Q: What does DFT-LDA give for Mg3HfTi2Ag6 (Cmmm)?
A: The DOS near EF (about ±0.4 eV) is 0.845 states/eV per atom, the degree of spin polarisation around EF is 0.27 % and the maximum local spin moment is 0.068 μ_B.

Task: estimate the BEEF-vdW result for ZnPt2Cr (P4/mmm).
Answer: DOS near EF (about ±0.4 eV) 0.700 states/eV per atom and maximum local spin moment 2.651 μ_B

Task: estimate the N12 result for CoZr3Si3 (C2/m).
Answer: DOS near EF (about ±0.4 eV) 0.569 states/eV per atom

Task: estimate the r2SCAN meta-GGA result for HfNbCS (P63mc).
Answer: DOS near EF (about ±0.4 eV) 0.336 states/eV per atom and relative energy E_rel (reference: P-6m2 ordering) 0.342 meV atom⁻¹

Q: What does r2SCAN meta-GGA give for Sn2AuCo9 (P-3m1)?
A: The DOS near EF (about ±0.4 eV) is 0.792 states/eV per atom, the degree of spin polarisation around EF is -60.09 % and the maximum local spin moment is 2.107 μ_B.

Q: What does DFT (PBEsol) give for Ir3Ca5S12 (P-62m) (-0.8% uniaxial strain along [1-100])?
A: The DOS near EF (about ±0.4 eV) is 0.596 states/eV per atom, the strain energy Es is 0.105 meV atom⁻¹ and the uniaxial tensile stress (negative in compression) is -0.269 GPa.

Task: estimate the DFT (PBEsol) result for AlIrO4 (I41md) (-1% uniaxial strain along [110]).
Answer: DOS near EF (about ±0.4 eV) 0.334 states/eV per atom, strain energy Es 0.508 meV atom⁻¹ and uniaxial tensile stress (negative in compression) -1.517 GPa

Q: What does OFR2 give for Ru6TiSi5 (Cmmm)?
A: The DOS near EF (about ±0.4 eV) is 0.189 states/eV per atom.